Simulation summary

When the gas-phase reaction GeF4(AsH3) → GeF4 + AsH3 is calculated with PBE0-D3(BJ) (remark: not checked against measurements; a ligand is only loosely held), the bond dissociation enthalpy (BDE) at 298 K is 7.0 kJ/mol and the reaction entropy at 298 K and 1 bar is 103 J/(mol K).
We ran r2SCAN+rVV10 on the reaction Al* + 3 F* + SiBr4(g) → AlF2Br(g) + SiFBr3(g) at the added Al atom (originally bonded to 5 F) on defective α-AlF₃(01-12) surface with one AlF₃ added as an ad-unit (1.92 nm² supercell) (remark: this method missed its lab check on which materials etch) and found that its total reaction energy per atom removed is 3.18 eV.
We ran optB88-vdW//rev-vdW-DF2 on SiI₃ adsorbed on Ru/Si-terminated CsCl-type RuSi(110) (remark: the same calculation in rev-vdW-DF2 missed its lab check) and found that its E_form (ref. HI(g), SiH₄(g), H₂(g)) is -4.44 eV.
When tetragonal YGa₆ (P4/nbm) (r2SCAN-optimized geometry) is calculated with DFT (PBEsol), the ballistic-limit conductance per cross-sectional area, current crossing the (001) plane is 0.214 ×10¹⁵ S/m², the ballistic-limit conductance per cross-sectional area, current crossing the (100) plane is 0.320 ×10¹⁵ S/m², the ballistic-limit conductance per cross-sectional area, current crossing the (110) plane is 0.362 ×10¹⁵ S/m², the ballistic-limit conductance per cross-sectional area, current crossing the (101) plane is 0.291 ×10¹⁵ S/m² and the ballistic-limit conductance per cross-sectional area, current crossing the (111) plane is 0.329 ×10¹⁵ S/m².